{"compound": "gaseous CrBr", "system": "name: chromium monobromide", "method": "binary-encounter-Bethe (BEB) theory on G0W0 levels//ωB97X-D3(BJ)", "remark": "not checked against measurements", "σ_ion (total, electron impact, 70 eV) [Å²]": 9.39, "σ_ion (total, electron impact, 100 eV) [Å²]": 9.03, "σ_ion (total, electron impact, 200 eV) [Å²]": 7.23, "σ_ion (total, electron impact, 500 eV) [Å²]": 4.34, "σ_ion (total, electron impact, 1000 eV) [Å²]": 2.66}
{"compound": "isolated Pd adatom on Ag(100)", "method": "DFT (PBEsol)", "remark": "the same calculation in r2SCAN+rVV10 missed its lab check on metal adatoms", "energy change on adsorbing an isolated atom on the surface (negative if bound) [eV]": -3.441}
{"compound": "amorphous In-Ga-Zn oxide (In:Ga:Zn = 2:1:3)", "system": "In atom (bonded to 6 O at 2.05 to 2.38 Å), defect-free, quenched sample 7", "method": "r²SCAN with semicore states", "remark": "such values missed their lab check, which had only other elements; a learned potential made the glass; the sign means little, as η is near 1", "¹¹⁵In quadrupolar coupling constant C_Q [MHz]": -156}
{"compound": "cluster of 6 palladium atoms on hydroxylated monoclinic HfO2(-111) with 2.3 terminal OH per nm² and 2.3 bridging OH per nm²", "system": "unreacted adsorbed state", "method": "HSE06+D3(BJ)//r²SCAN+rVV10", "remark": "the same calculation in r2SCAN+rVV10 missed its lab check", "energy of the heaped or upright form relative to the flat-lying form [eV]": -1.64}
{"compound": "bond scission in SiHCl3* yielding SiCl3* + H* on Si-terminated TaSi2(10-12) after adsorption of an additional 7.9 Si atoms nm⁻²", "system": "in-plane cell area 1.53 nm²", "method": "rev-vdW-DF2", "remark": "not checked against measurements", "reaction energy for separately adsorbed reactants and products [eV]": -0.16}
{"compound": "Al diffusion along the Σ13 (31-40)[0001] symmetric tilt grain boundary in hcp Ru", "method": "r2SCAN meta-GGA", "remark": "this method missed its lab check", "migration barrier of the Al_Ru–V_Ru complex in the [0001] direction [eV]": 1.57, "migration barrier of the Al_Ru–V_Ru complex in the [5-720] direction [eV]": 1.71, "energy barrier for Al interstitial or interstitialcy migration along [0001] [eV]": 1.33, "energy barrier for Al interstitial or interstitialcy migration along [5-720] [eV]": 2.11}
{"compound": "Se-doped 4H-SiC (P6₃mc, 1.3×10²¹ cm⁻³, 2.78% of C sites substituted)", "system": "neutral dopants in a periodic supercell, hexagonal site with 4 Si neighbours, lattice fixed at the undoped host's r2SCAN values, site symmetry m, without spin-orbit coupling", "method": "TASK on r²SCAN geometries", "remark": "not checked against measurements; another form is close in energy, and other methods may prefer it; one dopant per cell can't show mixed charge states", "host-band free-carrier density normalised to the dopant density": 0.00}
{"compound": "bimolecular gas-phase addition step H2S + WOCl4 → W(OH)(SH)Cl4", "method": "r²SCAN-D4//ωB97X-D3(BJ)", "remark": "not checked against measurements", "enthalpy of reaction at 298 K [kJ mol⁻¹]": 39.2}
{"compound": "gaseous BMe2(NC4H8)⁺", "system": "doublet, cation of: dimethyl(pyrrolidino)borane", "method": "ωB97X-D3(BJ)", "ZPE correction [eV]": 5.351}
{"compound": "TS of the protolysis WO2(NH2)Cl(g) + NH3(g) → WO2(NH2)2(g) + HCl(g)", "system": "singlet PES", "method": "ωB97X-D3(BJ)", "H···Cl separation in the nascent bond [Å]": 1.45, "Mayer bond order of the incipient H···Cl bond": 0.66}
{"compound": "gaseous Rh(iPr-amd)", "system": "name: (N,N'-diisopropylacetamidinato)rhodium", "method": "binary-encounter-Bethe (BEB) theory on G0W0 levels//ωB97X-D3(BJ)", "remark": "not checked against measurements; a ground state's spin is unsure; spin-contaminated", "σ_ion (total, electron impact, 8 eV) [Å²]": 0.983, "σ_ion (total, electron impact, 10 eV) [Å²]": 2.77, "σ_ion (total, electron impact, 12 eV) [Å²]": 4.70, "σ_ion (total, electron impact, 15 eV) [Å²]": 8.85, "σ_ion (total, electron impact, 20 eV) [Å²]": 16.8, "σ_ion (total, electron impact, 30 eV) [Å²]": 27.7}
{"compound": "the reaction Ni(tmeda)(CH3)Cl* → Ni(tmeda)Cl* + CH3* on Al-terminated NiAl(100)", "system": "tmeda: tetramethylethylenediamine", "method": "harmonic transition-state theory on optB88-vdW//rev-vdW-DF2", "remark": "the same calculation in rev-vdW-DF2 missed its lab check on barriers; a bond is so stretched that an adsorbate may be little more than its pieces; the saddle has no imaginary mode on a rigid slab", "log10 of the forward rate coefficient in s⁻¹ at 200 °C": 9.1, "log10 of the forward rate coefficient in s⁻¹ at 300 °C": 9.7, "log10 of the forward rate coefficient in s⁻¹ at 400 °C": 10.1}
{"compound": "dissociation of adsorbed Al(N(CH3)2)2(Cp) into Al(N(CH3)2)2 and Cp, both adsorbed, on Al-terminated Ni2Al3(10-11)", "method": "optB88-vdW//rev-vdW-DF2", "remark": "this method puts whole depositions too far uphill; an adsorbate's ring lies on the surface, and has nearly left its metal", "reaction energy for separately adsorbed reactants and products [eV]": -0.32}
{"compound": "hydroxylated hexagonal La2O3(0001) surface at a coverage of 10.0 OH nm⁻²", "system": "Zr atom (in C7H12NOZr; bonded to O, N and 5 C, and to 3 O of the surface) of the adsorbed product of the step O-Zr(C5H5)(NMe2)2* + H2O → O-Zr(C5H5)(NMe2)(OH)* + HNMe2 (earlier: ZrCp(NMe2)3 binds at O-H and loses NMe2 as HNMe2), surface coverage 0.83 nm⁻²", "method": "r²SCAN+rVV10", "remark": "one of several forms of this termination; the surface is metastable, as it has a lower form; the product may have lower forms", "vertical distance above the highest heavy atom of the adsorbate-free surface [Å]": 1.3}
{"compound": "fluorinated (111) surface of cubic bixbyite In2O3 with 3.4 bridging F atoms per nm²", "system": "F atom (in F5Mo; bonded to Mo, and to In of the surface; F-Mo 1.95 Å, F-surface In 2.23 Å) of reacted MoF6 (split into F5MoO (with O from the slab, on In) and F (on In)), surface coverage 0.56 nm⁻²", "method": "r²SCAN+rVV10", "remark": "other products may be lower", "vertical distance above the highest heavy atom of the adsorbate-free surface [Å]": 0.8}
{"compound": "layered hexagonal ZnO co-doped with 4.17 cat% Na and 4.17 cat% Al, held flat", "system": "zero external stress, random alloy modelled by one Zn44Na2Al2O48 SQS", "method": "r2SCAN meta-GGA", "remark": "the same calculation in HSE06 missed its lab check", "theoretical energy band gap (counting any defect levels) [eV]": 1.4}
{"compound": "reaction Co(acac)2* → Co(acac)* + acac* on Si-terminated CoSi2(111) precovered with 2.7 acac per nm²", "system": "1.49 nm² cell, acac: acetylacetonate", "method": "harmonic transition-state theory on r²SCAN+rVV10//rev-vdW-DF2", "remark": "the same calculation in rev-vdW-DF2 missed its lab check on clean surfaces' barriers; an adsorbed state may be short-lived; the barrier may be far too high, as the path may not begin at the reactant's lowest pose; the layer rearranges into a higher form than its reference, and a lower one may exist; the search may have missed a lower arrangement of the layer; may be too fast, as any rise to the separated fragments isn't counted; may be bound too weakly, as this method favours another spin", "log10 of the forward rate coefficient in s⁻¹ at 200 °C": -4.1, "log10 of the forward rate coefficient in s⁻¹ at 300 °C": -1.6, "log10 of the forward rate coefficient in s⁻¹ at 400 °C": 0.1}
{"compound": "TiC", "space_group": "#225", "system": "N bound to the C vacancy, N coordinated by 6 Ti", "method": "RPBE on rescaled r²SCAN geometries", "remark": "not checked against measurements; the lowest interstitial has a host atom off its site, which may take a high barrier to reach; in the undisturbed crystal it would dissolve less, bind to vacancies much more strongly and perhaps move faster", "binding energy of interstitial nitrogen to the vacancy excluding ZPE (positive for attraction) [eV]": 3.57, "N–vacancy binding energy (relative to interstitial N, positive for attraction, with r2SCAN ZPE correction) [eV]": 3.58}
{"compound": "non-crystalline La2Si2O7", "system": "reaction Si-O + HBr → Si-Br + H-O of one molecule with one Si-O bond, at a typical Si–O–Si linkage of 118°, breaking bond 1.66 Å, target Si bonded to 4 O, leaving O to 2 Si", "method": "rev-vdW-DF2 on r²SCAN+rVV10 geometries", "remark": "the same calculation in r2SCAN+rVV10 missed its lab check on reaction energies; a learned potential made the glass; other bonds change too; the search is unsure in glasses with a metal", "reaction energy relative to the gas-phase molecule and the pristine glass (negative = exothermic) [eV]": 1.02}
{"compound": "Pd replacing one Si atom in the outermost atomic layer of the Si-terminated (112) surface of tetragonal WSi2", "method": "rev-vdW-DF2", "remark": "metastable, as the impurity lies lower away from the site", "height of Pd relative to the top atomic plane of the clean surface [Å]": 0.26, "off-site displacement of Pd [Å]": 0.28, "d_min(Pd–Si) [Å]": 2.52, "d_min(Pd–W) [Å]": 2.73, "net charge on palladium (Bader partitioning) [e]": -0.39, "maximum relaxation distance of any host atom [Å]": 0.15}
{"compound": "reaction Ir(EtCp)(cod)* + O* → Ir(EtCp)* + cyclo[CH(O)CH2CH2CHCHCH2CH2CH]* on Ir(100)", "system": "cod: 1,5-cyclooctadiene", "method": "harmonic transition-state theory on RPBE//rev-vdW-DF2", "remark": "the path may rise further; only an estimate, as no saddle converged", "log10 k_fwd (s⁻¹ per site, unit coverages) at 200 °C": 3.4, "log10 k_fwd (s⁻¹ per site, unit coverages) at 300 °C": 4.9, "log10 k_fwd (s⁻¹ per site, unit coverages) at 400 °C": 5.9, "log10 of the backward rate constant in site⁻¹ s⁻¹ at 300 °C and unit coverages": -12.3}
{"compound": "amorphous Ga-Zn oxide (Ga:Zn = 5:1)", "system": "O atom (neighbours Ga at 1.86 Å (which has 4 O), Ga at 1.89 Å (5 O), Zn at 2.04 Å (4 O)), defect-free, quenched sample 2, 1 eV broadening, energy scale calibrated to ZnO's measured peak", "method": "r²SCAN with half a core hole", "remark": "not checked against measurements; a learned potential made the glass", "O K-edge σ_abs at peak 1 of 3 [Mb]": 1.17, "O K-edge XAS peak cross-section (peak 2 of 3) [Mb]": 1.10, "O K-edge XAS peak height (absolute cross section, 3rd of 3 peaks) [Mb]": 0.82}
{"compound": "LiF(100) surface", "system": "ligand transfer F* + In(CH3)3 → CH3* + InF(CH3)2, which hands CH3 to a top Li atom (originally bonded to 5 F), surface area of 1.18 nm² per cell", "method": "HSE06-D3(BJ)//r²SCAN+rVV10", "remark": "r2SCAN+rVV10 missed its lab check on barriers; a higher saddle may lie on the way; no saddle was found; the ligand ends on another atom", "overall barrier including desorption (largest rise from any state to a later one) [eV]": 3.23}
{"compound": "diamond-cubic Ge", "space_group": "#227", "system": "S at a substitutional site next to In at a substitutional site, at the measured lattice, charge 0, spin 1/2, about C3v symmetry, nucleus: Ge with 4 Ge at 2.45 to 2.46 Å, 9.8 Å from the atom with the most spin, mean of 3 alike", "method": "HSE06 hybrid DFT", "remark": "the cell is far too small for this state; sensitive to the k-mesh", "Voronoi atomic spin population ρ [electrons]": 0.003, "integrated s spin density inside the atomic PAW sphere [electrons]": 0.002}